Relaxed structures from a DFT study of interstitial B at the coincidence interface of Pnma NiSi(010) with two sheets of graphene

They can include metastable forms and reference structures, such as a clean host or a free molecule. Learned potentials proposed many of the starting structures, and made any amorphous part.

A periodic cell (BNi48Si48), relaxed in r2SCAN+rVV10:
97
Lattice="10.1996 0 0 0 10.0119 0 0 0 11.1134" pbc="T T T"
Si 1.347 0.897 0.133
Si 6.442 0.894 0.129
Si 1.351 4.226 0.093
Si 6.42 4.226 0.108
Si 1.346 7.556 0.132
Si 6.443 7.56 0.129
Ni 2.944 2.572 0.711
Ni 8.025 2.607 0.678
Ni 8.025 5.847 0.678
Ni 2.943 5.883 0.711
Ni 2.945 9.233 0.704
Ni 8.055 9.233 0.749
Ni 0.418 2.583 1.389
Ni 5.491 2.567 1.397
Ni 0.417 5.867 1.388
Ni 5.491 5.885 1.397
Ni 0.373 9.231 1.419
Ni 5.474 9.233 1.362
Si 9.025 1.03 1.875
Si 9.024 7.423 1.877
Si 3.885 0.909 1.968
Si 3.892 4.227 1.988
Si 9 4.226 1.992
Si 3.885 7.545 1.968
Si 2.066 2.546 2.92
Si 7.186 2.552 2.911
Si 2.065 5.907 2.92
Si 7.186 5.899 2.91
Si 2.141 9.232 2.886
Si 6.999 9.231 2.934
B 9.121 9.234 2.931
Ni 0.443 0.806 3.494
Ni 5.57 0.924 3.483
Ni 0.486 4.226 3.494
Ni 5.581 4.227 3.493
Ni 5.57 7.528 3.484
Ni 0.442 7.649 3.494
Ni 8.151 0.806 4.143
Ni 8.15 7.643 4.143
Ni 3.03 0.887 4.175
Ni 3.023 4.226 4.176
Ni 8.138 4.225 4.171
Ni 3.03 7.564 4.174
Si 9.725 2.542 4.742
Si 9.725 5.91 4.741
Si 4.625 2.571 4.765
Si 4.625 5.88 4.765
Si 4.63 9.232 4.752
Si 9.791 9.232 4.965
Si 1.369 0.892 5.71
Si 6.448 0.886 5.672
Si 1.338 4.226 5.682
Si 6.466 4.226 5.687
Si 1.368 7.56 5.709
Si 6.448 7.568 5.674
Ni 8.052 2.54 6.255
Ni 2.944 2.562 6.264
Ni 2.943 5.893 6.264
Ni 8.053 5.914 6.255
Ni 2.964 9.233 6.279
Ni 8.024 9.233 6.308
Ni 0.394 2.557 6.947
Ni 5.501 2.553 6.946
Ni 0.394 5.894 6.947
Ni 5.501 5.898 6.946
Ni 5.499 9.232 6.95
Ni 0.423 9.23 7.03
Si 3.903 0.896 7.538
Si 3.9 4.227 7.525
Si 8.991 4.226 7.514
Si 3.904 7.558 7.537
Si 8.995 0.894 7.561
Si 8.995 7.558 7.56
Si 2.076 2.558 8.458
Si 7.176 2.555 8.456
Si 2.076 5.894 8.458
Si 7.176 5.895 8.456
Si 2.113 9.232 8.493
Si 7.17 9.232 8.491
Ni 5.581 0.897 9.047
Ni 0.479 4.227 9.019
Ni 5.575 4.227 9.036
Ni 5.581 7.557 9.047
Ni 0.482 0.887 9.059
Ni 0.482 7.567 9.059
Ni 3.031 0.902 9.737
Ni 8.127 0.899 9.745
Ni 3.035 4.226 9.718
Ni 8.12 4.225 9.71
Ni 3.031 7.549 9.737
Ni 8.127 7.55 9.744
Si 4.625 2.561 10.313
Si 9.73 2.571 10.292
Si 4.625 5.891 10.313
Si 9.73 5.88 10.292
Si 4.618 9.232 10.289
Si 9.713 9.232 10.309

A periodic cell (BNi48Si48), relaxed in r2SCAN+rVV10:
97
Lattice="10.1996 0 0 0 10.0119 0 0 0 11.1134" pbc="T T T"
Si 8.901 2.639 0.041
Si 8.9 9.241 0.042
Si 3.791 2.588 0.102
Si 3.833 5.941 0.062
Si 8.868 5.94 0.053
Si 3.792 9.293 0.101
Si 0.544 4.348 0.921
Si 0.544 7.533 0.922
Si 0.45 0.936 0.952
Si 5.624 0.935 0.995
Si 5.636 4.236 1.027
Si 5.636 7.645 1.027
Ni 7.25 2.535 1.625
Ni 2.099 2.578 1.607
Ni 2.159 5.941 1.568
Ni 7.197 5.94 1.587
Ni 2.1 9.304 1.606
Ni 7.249 9.347 1.625
Ni 9.756 2.811 2.171
Ni 9.754 9.071 2.171
Ni 4.672 2.577 2.293
Ni 4.682 5.941 2.263
Ni 9.761 5.938 2.252
Ni 4.672 9.305 2.293
Si 3.114 4.271 2.842
Si 3.113 7.611 2.842
Si 3.062 0.935 2.903
Si 8.42 0.936 2.915
Si 8.141 4.28 2.856
Si 8.14 7.601 2.855
Ni 0.588 0.935 3.235
Si 1.272 5.941 3.741
Si 6.365 2.591 3.791
Si 1.259 2.884 3.803
Si 6.351 5.94 3.79
Si 1.259 8.998 3.803
Si 6.364 9.287 3.791
Ni 4.772 0.934 4.375
Ni 4.774 4.267 4.376
Ni 9.827 4.364 4.384
Ni 9.827 7.517 4.383
Ni 4.773 7.615 4.376
B 9.433 0.933 4.815
Ni 7.311 0.933 5.041
Ni 2.242 0.935 5.074
Ni 7.29 4.267 5.059
Ni 2.243 4.362 5.103
Ni 2.242 7.52 5.103
Ni 7.291 7.611 5.06
Si 3.792 2.603 5.637
Si 3.791 9.279 5.637
Si 8.914 2.687 5.675
Si 3.868 5.941 5.66
Si 8.864 5.94 5.703
Si 8.914 9.192 5.674
Si 0.479 0.935 6.53
Si 5.632 0.934 6.56
Si 0.525 4.296 6.583
Si 5.614 4.252 6.58
Si 0.525 7.585 6.583
Si 5.613 7.631 6.58
Ni 2.094 2.6 7.131
Ni 2.093 9.283 7.131
Ni 7.22 2.605 7.158
Ni 2.147 5.941 7.16
Ni 7.184 5.941 7.17
Ni 7.221 9.275 7.159
Ni 4.667 2.578 7.832
Ni 9.765 2.619 7.848
Ni 4.674 5.941 7.844
Ni 4.667 9.304 7.833
Ni 9.765 9.26 7.848
Ni 9.759 5.94 7.851
Si 3.054 0.935 8.415
Si 8.174 0.934 8.406
Si 3.088 4.254 8.4
Si 8.152 4.279 8.42
Si 3.088 7.629 8.4
Si 8.152 7.602 8.421
Si 1.253 2.611 9.333
Si 6.347 2.589 9.346
Si 1.274 5.941 9.327
Si 1.253 9.271 9.333
Si 6.347 9.291 9.347
Si 6.331 5.939 9.372
Ni 4.744 0.935 9.929
Ni 9.844 0.934 9.917
Ni 4.753 4.244 9.935
Ni 9.854 4.301 9.883
Ni 4.753 7.635 9.935
Ni 9.854 7.582 9.883
Ni 2.187 0.934 10.613
Ni 7.316 0.935 10.609
Ni 2.231 4.273 10.587
Ni 7.287 4.255 10.611
Ni 2.231 7.609 10.588
Ni 7.288 7.624 10.611

A periodic cell (BNi48Si48), relaxed in r2SCAN+rVV10:
97
Lattice="10.1996 0 0 0 10.0119 0 0 0 11.1134" pbc="T T T"
Si 0.923 0.856 0.328
Si 0.95 4.287 0.356
Si 0.924 7.491 0.44
Si 6.016 0.853 0.473
Si 6.014 4.186 0.481
Si 6.003 7.528 0.483
Ni 2.509 2.517 1.041
Ni 7.613 2.528 1.049
Ni 2.529 9.187 1.046
Ni 2.53 5.868 1.05
Ni 7.601 5.875 1.055
Ni 7.614 9.185 1.058
Ni 10.136 2.775 1.582
Ni 5.062 2.515 1.742
Ni 5.055 5.848 1.742
Ni 10.165 5.837 1.733
Ni 10.173 9.126 1.696
Ni 5.068 9.202 1.742
B 0.262 0.993 2.183
Si 3.458 0.857 2.334
Si 3.445 4.173 2.315
Si 8.527 4.225 2.336
Si 3.471 7.526 2.319
Si 8.574 7.512 2.328
Si 8.456 0.85 2.367
Si 1.536 2.486 3.247
Si 6.739 2.524 3.257
Si 1.649 5.845 3.251
Si 6.727 5.849 3.255
Si 1.671 9.172 3.257
Si 6.737 9.178 3.268
Ni 5.143 0.85 3.836
Ni 0.038 4.202 3.844
Ni 5.13 4.172 3.827
Ni 5.138 7.52 3.834
Ni 0.05 7.524 3.851
Ni 0.034 0.709 4.032
Ni 2.579 0.858 4.541
Ni 7.693 0.851 4.537
Ni 2.578 4.149 4.509
Ni 7.691 4.18 4.523
Ni 2.603 7.505 4.521
Ni 7.678 7.509 4.524
Si 4.189 2.509 5.103
Si 9.302 2.517 5.127
Si 4.183 5.835 5.086
Si 9.288 5.863 5.114
Si 4.183 9.194 5.094
Si 9.271 9.103 5.21
Si 6.006 0.846 6.029
Si 0.901 4.189 6.029
Si 6.004 4.18 6.024
Si 0.929 7.511 6.048
Si 5.995 7.518 6.028
Si 0.926 0.819 6.135
Ni 2.507 2.525 6.61
Ni 7.606 2.518 6.616
Ni 2.516 5.839 6.601
Ni 7.595 5.852 6.606
Ni 2.523 9.177 6.62
Ni 7.576 9.175 6.637
Ni 5.063 2.509 7.294
Ni 10.156 2.529 7.316
Ni 5.056 5.851 7.285
Ni 10.158 5.855 7.292
Ni 5.058 9.193 7.294
Ni 10.155 9.151 7.36
Si 3.469 0.85 7.864
Si 8.546 0.842 7.87
Si 3.481 4.183 7.862
Si 8.545 4.197 7.866
Si 3.475 7.512 7.872
Si 8.545 7.503 7.891
Si 1.654 2.534 8.798
Si 6.743 2.52 8.809
Si 1.656 5.865 8.784
Si 6.726 5.858 8.799
Si 1.668 9.177 8.809
Si 6.73 9.192 8.82
Ni 0.048 4.232 9.327
Ni 0.03 0.843 9.368
Ni 5.149 0.855 9.392
Ni 5.149 4.181 9.388
Ni 0.046 7.511 9.377
Ni 5.146 7.523 9.392
Ni 2.627 0.853 10.048
Ni 2.634 4.202 10.044
Ni 7.693 0.85 10.076
Ni 7.676 4.204 10.066
Ni 2.614 7.515 10.067
Ni 7.679 7.52 10.079
Si 9.269 2.567 10.563
Si 9.277 5.865 10.643
Si 9.275 9.168 10.622
Si 4.204 2.521 10.663
Si 4.215 5.855 10.658
Si 4.208 9.194 10.657

A periodic cell (BC84Ni65Si65), relaxed in r2SCAN+rVV10 with the first 58 atoms held:
215
Lattice="5.0979 5.5565 0 -10.1958 11.1131 0 0.3987 -1.5391 21.9629" pbc="T T T"
C 0.135 -0.316 16.065
C -0.919 0.656 16.063
C 1.834 1.535 16.065
C -0.594 2.065 16.065
C 0.781 2.507 16.068
C -3.021 2.595 16.069
C -1.647 3.036 16.068
C 3.533 3.387 16.069
C 1.106 3.917 16.067
C -1.322 4.446 16.077
C 2.48 4.359 16.07
C 0.053 4.889 16.073
C -3.749 4.976 16.093
C -2.375 5.417 16.093
C 2.805 5.77 16.07
C -4.802 5.947 16.101
C 0.378 6.3 16.075
C 1.752 6.742 16.068
C -2.049 6.828 16.102
C -0.675 7.27 16.094
C -4.477 7.357 16.11
C -3.103 7.799 16.105
C -6.905 7.886 16.104
C -5.531 8.328 16.111
C -0.35 8.68 16.095
C -7.959 8.858 16.09
C 1.024 9.122 16.084
C -2.778 9.209 16.11
C -5.206 9.739 16.106
C -1.403 9.651 16.106
C -3.831 10.181 16.111
C -7.634 10.268 16.077
C -6.26 10.71 16.086
C -1.078 11.061 16.106
C -8.687 11.239 16.065
C -3.506 11.59 16.111
C -2.132 12.033 16.112
C -5.935 12.12 16.08
C -4.56 12.562 16.097
C -6.988 13.09 16.068
C -4.235 13.972 16.084
C -5.289 14.943 16.072
Si -0.189 -0.457 19.531
Si -2.741 3.088 19.543
Si 2.358 3.109 19.535
Si -5.304 5.098 19.546
Si -0.199 5.089 19.543
Si -2.754 8.647 19.548
Si -7.851 8.66 19.534
Si -5.306 10.656 19.54
Ni 0.627 1.664 19.604
Ni -1.927 6.532 19.612
Ni 3.173 6.527 19.611
Ni -4.482 7.213 19.619
Ni 0.625 7.204 19.621
Ni -7.029 12.102 19.615
Ni -1.935 12.096 19.614
Ni -4.481 12.772 19.607
Si -0.615 1.01 0.846
Si -3.171 4.693 0.837
Si 1.929 4.714 0.85
Si -5.733 6.566 0.831
Si -0.618 6.557 0.844
Si -8.276 10.271 0.844
Si -3.182 10.256 0.833
Si -5.728 12.132 0.834
Ni -2.299 2.508 0.877
Ni 0.25 3.204 0.879
Ni -7.413 8.074 0.874
Ni -2.307 8.063 0.862
Ni 0.247 8.748 0.867
Ni -4.863 8.757 0.865
Ni -7.405 13.635 0.88
Ni -4.856 14.322 0.868
Si 1.191 1.932 2.533
Si -1.345 3.787 2.523
Ni -4.776 5.288 2.497
Ni 0.336 5.291 2.529
Ni -2.223 5.969 2.5
Ni 2.893 5.978 2.529
Si -3.918 7.464 2.492
Si 1.2 7.47 2.515
Si -1.367 9.347 2.498
Si -6.471 9.361 2.513
Ni -9.862 10.863 2.525
Ni -4.78 10.859 2.502
Ni -7.319 11.542 2.518
Ni -2.233 11.533 2.505
Si -3.917 13.045 2.515
Si -6.447 14.915 2.52
Ni -2.333 8.062 4.137
Ni -4.871 8.751 4.142
Ni 0.231 8.753 4.144
Si -3.201 10.246 4.146
Si -0.616 1.001 4.214
Ni -2.302 2.512 4.172
Ni 0.249 3.197 4.197
Si -3.178 4.697 4.156
Si 1.947 4.704 4.196
Si -5.737 6.567 4.152
Si -0.638 6.571 4.161
Ni -7.423 8.085 4.161
Si -8.284 10.288 4.199
Si -5.714 12.131 4.181
Ni -7.394 13.641 4.171
Ni -4.859 14.323 4.18
Si -1.396 3.807 5.848
Ni -4.785 5.274 5.791
Ni 0.324 5.294 5.795
Ni -2.248 5.979 5.804
Si -3.945 7.481 5.834
Si 1.2 7.496 5.819
Si -1.383 9.325 5.8
Si -6.43 9.384 5.794
Ni -2.264 11.524 5.761
Ni -7.299 11.563 5.84
Si 1.224 1.948 5.871
Si 3.781 3.757 5.9
Ni 2.869 5.983 5.867
Ni -9.87 10.865 5.889
Ni -4.767 10.869 5.86
Si -3.934 13.077 5.887
Si -5.858 6.497 7.384
Si -0.625 6.573 7.427
Ni -2.351 8.038 7.45
Ni -7.397 8.138 7.36
Ni 0.213 8.777 7.416
Si -3.132 10.192 7.435
Si -0.659 1.102 7.487
Ni 2.785 2.533 7.542
Ni -2.371 2.612 7.541
Ni 0.202 3.229 7.461
Si 1.922 4.679 7.512
Si -8.258 10.281 7.541
Si -3.219 4.798 7.574
Ni -4.865 8.71 7.567
Si -5.719 12.09 7.575
Ni -4.829 14.316 7.594
Ni 0.301 -0.165 9.01
Ni -5.012 5.22 8.995
Ni 0.354 5.319 8.988
Ni 2.849 6.072 8.988
Si -1.375 3.905 9.148
Ni -2.098 6.123 9.103
Si -3.966 7.273 9.139
Si -6.428 9.572 9.142
Ni -4.477 10.861 9.091
Ni -7.398 11.572 9.138
Si 1.067 7.46 9.171
Si 0.913 2 9.299
Si 3.645 4.004 9.289
Si -3.399 13.003 9.294
Si -1.103 8.563 9.39
Ni -6.223 7.367 9.47
Si -2.145 10.821 9.606
Ni -5.548 13.095 9.625
B 2.732 2.328 9.845
C 0.221 -0.357 12.745
C 0.545 1.052 12.745
C -1.883 1.581 12.717
C -0.508 2.024 12.727
C -0.183 3.434 12.73
C 1.191 3.876 12.743
C -2.612 3.963 12.725
C -1.237 4.405 12.727
C 3.942 4.756 12.748
C -3.664 4.934 12.739
C 1.514 5.286 12.727
C 2.89 5.728 12.726
C -0.913 5.815 12.732
C 0.462 6.257 12.727
C -1.965 6.786 12.745
C 0.787 7.667 12.731
C 2.162 8.11 12.721
C 1.92 1.494 12.77
C 2.244 2.905 12.768
C 3.618 3.348 12.777
C -3.34 6.344 12.751
C -5.766 6.874 12.774
C -4.392 7.316 12.767
C -6.819 7.846 12.776
C -1.641 8.196 12.76
C -0.266 8.639 12.751
C -4.068 8.726 12.771
C -2.694 9.167 12.777
C -6.495 9.256 12.772
C -5.12 9.698 12.773
C -8.922 9.785 12.759
C 0.059 10.049 12.754
C -7.548 10.228 12.768
C -2.369 10.578 12.781
C -0.992 11.021 12.776
C -4.797 11.108 12.78
C -7.224 11.636 12.777
C -3.422 11.551 12.788
C -5.849 12.079 12.78
C -3.097 12.96 12.782
C -5.525 13.49 12.775
C -4.149 13.932 12.771
Si 1.61 0.403 21.148
Si -0.929 2.232 21.146
Si -3.488 5.942 21.141
Si 1.619 5.941 21.147
Si -6.045 7.802 21.146
Si -0.938 7.797 21.144
Ni -9.47 9.33 21.15
Si -3.491 11.511 21.143
Si -6.034 13.36 21.147
Ni -4.374 3.761 21.151
Ni 0.729 3.762 21.153
Ni -1.822 4.419 21.158
Ni 3.284 4.427 21.157
Ni -4.382 9.326 21.15
Ni -6.927 9.988 21.154
Ni -1.831 9.982 21.153

A periodic cell (BC84Ni65Si65), relaxed in r2SCAN+rVV10 with the first 58 atoms held:
215
Lattice="5.0979 5.5565 0 -10.1958 11.1131 0 0.3987 -1.5391 21.9629" pbc="T T T"
C 0.135 -0.316 16.065
C -0.919 0.656 16.063
C 1.834 1.535 16.065
C -0.594 2.065 16.065
C 0.781 2.507 16.068
C -3.021 2.595 16.069
C -1.647 3.036 16.068
C 3.533 3.387 16.069
C 1.106 3.917 16.067
C -1.322 4.446 16.077
C 2.48 4.359 16.07
C 0.053 4.889 16.073
C -3.749 4.976 16.093
C -2.375 5.417 16.093
C 2.805 5.77 16.07
C -4.802 5.947 16.101
C 0.378 6.3 16.075
C 1.752 6.742 16.068
C -2.049 6.828 16.102
C -0.675 7.27 16.094
C -4.477 7.357 16.11
C -3.103 7.799 16.105
C -6.905 7.886 16.104
C -5.531 8.328 16.111
C -0.35 8.68 16.095
C -7.959 8.858 16.09
C 1.024 9.122 16.084
C -2.778 9.209 16.11
C -5.206 9.739 16.106
C -1.403 9.651 16.106
C -3.831 10.181 16.111
C -7.634 10.268 16.077
C -6.26 10.71 16.086
C -1.078 11.061 16.106
C -8.687 11.239 16.065
C -3.506 11.59 16.111
C -2.132 12.033 16.112
C -5.935 12.12 16.08
C -4.56 12.562 16.097
C -6.988 13.09 16.068
C -4.235 13.972 16.084
C -5.289 14.943 16.072
Si -0.189 -0.457 19.531
Si -2.741 3.088 19.543
Si 2.358 3.109 19.535
Si -5.304 5.098 19.546
Si -0.199 5.089 19.543
Si -2.754 8.647 19.548
Si -7.851 8.66 19.534
Si -5.306 10.656 19.54
Ni 0.627 1.664 19.604
Ni -1.927 6.532 19.612
Ni 3.173 6.527 19.611
Ni -4.482 7.213 19.619
Ni 0.625 7.204 19.621
Ni -7.029 12.102 19.615
Ni -1.935 12.096 19.614
Ni -4.481 12.772 19.607
Si -3.165 4.692 0.84
Si -5.726 6.564 0.834
Si -0.613 6.553 0.849
Si -3.178 10.25 0.831
Si -8.28 10.278 0.847
Si -5.733 12.134 0.837
Si -0.614 1.009 0.854
Ni -2.296 2.506 0.879
Ni 0.253 3.205 0.888
Si 1.934 4.718 0.857
Ni -7.41 8.077 0.875
Ni -2.301 8.058 0.862
Ni 0.253 8.745 0.877
Ni -4.86 8.755 0.868
Ni -7.406 13.638 0.884
Ni -4.858 14.326 0.874
Si 1.194 1.939 2.545
Si -1.343 3.782 2.531
Ni -4.766 5.282 2.505
Ni 0.341 5.289 2.535
Ni -2.212 5.963 2.509
Ni 2.896 5.978 2.546
Si -3.907 7.456 2.491
Si 1.207 7.47 2.527
Si -1.356 9.338 2.503
Si -6.468 9.373 2.504
Ni -9.864 10.868 2.537
Ni -4.777 10.863 2.504
Ni -7.321 11.549 2.526
Ni -2.23 11.529 2.491
Si -3.919 13.044 2.512
Si -6.453 14.914 2.534
Si -5.737 6.562 4.143
Ni -2.324 8.046 4.141
Ni -7.415 8.085 4.132
Ni -4.866 8.744 4.129
Si -3.184 10.232 4.13
Si -0.61 1.004 4.236
Ni -2.292 2.513 4.191
Ni 0.253 3.202 4.205
Si -3.161 4.688 4.174
Si 1.945 4.723 4.224
Si -0.628 6.557 4.184
Ni 0.243 8.744 4.16
Si -8.286 10.298 4.212
Si -5.724 12.146 4.174
Ni -7.402 13.655 4.21
Ni -4.857 14.334 4.178
Ni -4.788 5.269 5.781
Ni 0.329 5.288 5.825
Ni -2.243 5.957 5.838
Si -3.94 7.461 5.816
Si -1.394 9.317 5.805
Si -6.425 9.367 5.782
Ni -4.762 10.861 5.801
Ni -2.252 11.51 5.753
Si -3.9 13.063 5.839
Si 1.211 1.964 5.918
Si -1.378 3.777 5.898
Si 3.783 3.783 5.915
Ni 2.883 5.993 5.91
Si 1.218 7.507 5.85
Ni -9.865 10.888 5.926
Ni -7.295 11.57 5.858
Si -5.865 6.462 7.396
Si -0.629 6.595 7.446
Ni -7.386 8.109 7.371
Ni 0.197 8.796 7.42
Si -3.189 10.204 7.427
Ni 0.205 3.222 7.535
Ni -2.379 8.046 7.453
Ni -4.878 8.683 7.514
Si -8.193 10.232 7.495
Si -5.652 12.132 7.504
Ni -4.788 14.311 7.534
Si -0.636 1.097 7.6
Ni 2.834 2.526 7.575
Ni -2.362 2.606 7.627
Si 1.893 4.699 7.564
Si -3.221 4.78 7.588
Ni 0.436 -0.246 8.98
Ni -5.03 5.195 9.014
Si 3.73 4.016 9.132
Ni 0.316 5.335 9.06
Ni 2.836 6.047 9.062
Ni -2.156 6.145 9.095
Si -4.043 7.282 9.142
Ni -4.6 10.901 9.087
Ni -7.227 11.472 9.066
Si 1.041 7.454 9.176
Si -6.391 9.442 9.213
Si 1.287 1.823 9.318
Si -1.518 3.953 9.341
Si -3.483 12.976 9.26
Si -1.128 8.547 9.395
Ni -6.311 7.262 9.508
Si -2.224 10.756 9.585
Ni -5.631 13.177 9.602
B 0.365 3.477 9.69
C 0.197 -0.331 12.696
C 0.521 1.079 12.708
C 1.896 1.521 12.707
C -1.906 1.608 12.717
C -0.531 2.05 12.724
C 2.22 2.931 12.714
C 3.594 3.374 12.697
C -0.207 3.46 12.743
C 1.168 3.903 12.731
C -2.633 3.989 12.743
C 3.919 4.783 12.7
C 1.492 5.312 12.728
C -0.935 5.84 12.75
C 2.866 5.755 12.71
C 0.44 6.283 12.741
C 0.764 7.693 12.744
C 2.139 8.136 12.733
C -6.518 9.281 12.738
C -5.143 9.723 12.746
C -8.946 9.81 12.702
C -7.571 10.253 12.714
C -4.818 11.133 12.736
C -7.247 11.662 12.704
C -5.872 12.103 12.704
C -3.12 12.985 12.745
C -5.547 13.514 12.688
C -4.171 13.958 12.71
C -1.258 4.431 12.752
C -3.686 4.961 12.753
C -3.362 6.37 12.762
C -1.987 6.811 12.759
C -5.789 6.899 12.767
C -4.414 7.341 12.767
C -6.842 7.871 12.753
C -1.663 8.221 12.768
C -0.288 8.664 12.761
C -4.09 8.751 12.763
C -2.716 9.192 12.775
C 0.037 10.075 12.761
C -2.391 10.603 12.773
C -1.015 11.046 12.775
C -3.445 11.576 12.759
Si -0.926 2.231 21.148
Si -3.485 5.941 21.141
Si 1.619 5.941 21.15
Si -6.044 7.804 21.147
Si -0.933 7.794 21.146
Si -3.492 11.513 21.146
Si -6.034 13.359 21.15
Si 1.609 0.406 21.151
Ni -4.371 3.76 21.153
Ni 0.732 3.761 21.157
Ni -1.819 4.417 21.157
Ni 3.285 4.427 21.158
Ni -9.472 9.331 21.153
Ni -4.382 9.327 21.155
Ni -6.927 9.989 21.152
Ni -1.83 9.982 21.155

A periodic cell (BC84Ni65Si65), relaxed in r2SCAN+rVV10 with the first 58 atoms held:
215
Lattice="5.0979 5.5565 0 -10.1958 11.1131 0 0.3987 -1.5391 21.9629" pbc="T T T"
C 0.135 -0.316 16.065
C -0.919 0.656 16.063
C 1.834 1.535 16.065
C -0.594 2.065 16.065
C 0.781 2.507 16.068
C -3.021 2.595 16.069
C -1.647 3.036 16.068
C 3.533 3.387 16.069
C 1.106 3.917 16.067
C -1.322 4.446 16.077
C 2.48 4.359 16.07
C 0.053 4.889 16.073
C -3.749 4.976 16.093
C -2.375 5.417 16.093
C 2.805 5.77 16.07
C -4.802 5.947 16.101
C 0.378 6.3 16.075
C 1.752 6.742 16.068
C -2.049 6.828 16.102
C -0.675 7.27 16.094
C -4.477 7.357 16.11
C -3.103 7.799 16.105
C -6.905 7.886 16.104
C -5.531 8.328 16.111
C -0.35 8.68 16.095
C -7.959 8.858 16.09
C 1.024 9.122 16.084
C -2.778 9.209 16.11
C -5.206 9.739 16.106
C -1.403 9.651 16.106
C -3.831 10.181 16.111
C -7.634 10.268 16.077
C -6.26 10.71 16.086
C -1.078 11.061 16.106
C -8.687 11.239 16.065
C -3.506 11.59 16.111
C -2.132 12.033 16.112
C -5.935 12.12 16.08
C -4.56 12.562 16.097
C -6.988 13.09 16.068
C -4.235 13.972 16.084
C -5.289 14.943 16.072
Si -0.189 -0.457 19.531
Si -2.741 3.088 19.543
Si 2.358 3.109 19.535
Si -5.304 5.098 19.546
Si -0.199 5.089 19.543
Si -2.754 8.647 19.548
Si -7.851 8.66 19.534
Si -5.306 10.656 19.54
Ni 0.627 1.664 19.604
Ni -1.927 6.532 19.612
Ni 3.173 6.527 19.611
Ni -4.482 7.213 19.619
Ni 0.625 7.204 19.621
Ni -7.029 12.102 19.615
Ni -1.935 12.096 19.614
Ni -4.481 12.772 19.607
Si -0.617 1.017 0.846
Si -3.175 4.703 0.847
Si 1.931 4.712 0.849
Si -5.723 6.557 0.843
Si -0.623 6.561 0.847
Si -8.264 10.267 0.843
Si -3.174 10.256 0.84
Si -5.72 12.129 0.838
Ni -2.303 2.513 0.879
Ni 0.249 3.208 0.879
Ni -7.401 8.07 0.875
Ni -2.308 8.064 0.875
Ni -4.854 8.752 0.872
Ni 0.245 8.753 0.877
Ni -7.398 13.634 0.873
Ni -4.848 14.318 0.875
Si 1.207 1.934 2.521
Si -1.355 3.797 2.521
Ni -4.771 5.287 2.525
Ni 0.331 5.298 2.526
Ni -2.221 5.972 2.522
Ni 2.886 5.982 2.525
Si -3.915 7.468 2.516
Si 1.192 7.477 2.525
Si -1.36 9.337 2.522
Si -6.453 9.354 2.517
Ni -9.853 10.861 2.512
Ni -4.767 10.856 2.512
Ni -7.306 11.543 2.517
Ni -2.221 11.525 2.518
Si -3.9 13.036 2.514
Si -6.449 14.914 2.519
Si -0.605 1.024 4.169
Ni -2.3 2.524 4.173
Ni 0.245 3.205 4.178
Si -3.173 4.705 4.196
Si 1.929 4.705 4.181
Si -5.734 6.554 4.184
Si -0.635 6.557 4.196
Ni -7.409 8.086 4.169
Ni -2.327 8.054 4.174
Ni -4.869 8.744 4.173
Ni 0.239 8.75 4.177
Si -3.192 10.24 4.166
Si -8.248 10.286 4.189
Si -5.709 12.135 4.183
Ni -7.393 13.643 4.187
Ni -4.84 14.327 4.155
Ni -4.784 5.269 5.843
Ni 0.335 5.286 5.84
Ni 2.87 5.998 5.814
Si -1.384 9.317 5.844
Si -6.434 9.382 5.833
Ni -9.84 10.861 5.812
Ni -2.267 11.518 5.792
Si 1.227 1.969 5.879
Si -1.364 3.787 5.882
Si 3.8 3.782 5.854
Ni -2.241 5.957 5.87
Si -3.949 7.464 5.863
Si 1.223 7.524 5.856
Ni -4.766 10.878 5.857
Ni -7.293 11.569 5.866
Si -3.912 13.095 5.875
Si -0.658 1.04 7.362
Si -5.896 6.488 7.431
Ni -7.428 8.168 7.425
Ni 2.852 2.56 7.532
Si 1.97 4.714 7.496
Si -0.603 6.607 7.45
Ni -2.373 8.023 7.482
Ni 0.229 8.785 7.466
Si -3.177 10.189 7.475
Si -5.668 12.142 7.541
Ni -2.316 2.607 7.6
Ni 0.258 3.191 7.566
Ni -4.887 8.684 7.591
Si -8.306 10.336 7.575
Ni -4.834 14.374 7.571
Si -3.187 4.775 7.659
Ni -5.039 5.196 9.03
Ni 0.441 5.341 8.973
Ni 0.274 0.027 9.102
Ni 2.884 6.153 9.086
Ni -4.608 10.917 9.115
Ni -7.287 11.54 9.102
Si 3.69 4.063 9.198
Ni -2.059 6.138 9.153
Si -3.996 7.235 9.164
Si -6.438 9.496 9.206
B -0.711 2.012 9.266
Si 1.396 2.046 9.313
Si -1.279 3.953 9.296
Si 1.014 7.471 9.26
Si -3.493 12.986 9.313
Si -1.149 8.566 9.419
Ni -6.293 7.305 9.521
Si -2.221 10.789 9.614
Ni -5.649 13.212 9.607
C 0.18 -0.366 12.707
C 0.504 1.044 12.717
C 1.879 1.486 12.719
C -1.923 1.573 12.719
C -0.548 2.015 12.722
C 2.203 2.896 12.715
C 3.577 3.34 12.71
C -0.224 3.424 12.727
C 1.15 3.868 12.717
C -2.651 3.954 12.739
C -1.276 4.396 12.737
C 3.902 4.749 12.709
C 1.475 5.278 12.717
C 2.85 5.72 12.712
C -0.952 5.806 12.746
C 0.423 6.248 12.736
C 0.747 7.658 12.745
C 2.123 8.101 12.732
C -8.962 9.775 12.717
C -7.587 10.218 12.729
C -7.264 11.627 12.72
C -5.889 12.069 12.72
C -5.564 13.48 12.706
C -4.188 13.923 12.727
C -3.703 4.926 12.755
C -3.379 6.335 12.767
C -2.004 6.777 12.762
C -5.805 6.865 12.779
C -4.431 7.307 12.777
C -6.858 7.837 12.766
C -1.68 8.187 12.776
C -0.305 8.63 12.768
C -4.106 8.717 12.775
C -6.534 9.247 12.752
C -2.733 9.158 12.786
C -5.159 9.688 12.76
C 0.02 10.04 12.769
C -2.408 10.569 12.785
C -1.032 11.012 12.787
C -4.835 11.098 12.75
C -3.462 11.542 12.774
C -3.136 12.951 12.76
Si 1.612 0.403 21.148
Si -0.931 2.234 21.147
Si -3.486 5.943 21.144
Si -6.04 7.8 21.147
Si -0.936 7.793 21.148
Si -3.488 11.509 21.144
Si -6.031 13.36 21.147
Ni -4.373 3.761 21.152
Ni 0.728 3.764 21.158
Ni -1.823 4.419 21.159
Ni 3.283 4.429 21.16
Si 1.615 5.945 21.152
Ni -9.469 9.33 21.157
Ni -4.377 9.325 21.154
Ni -6.923 9.986 21.151
Ni -1.826 9.98 21.154
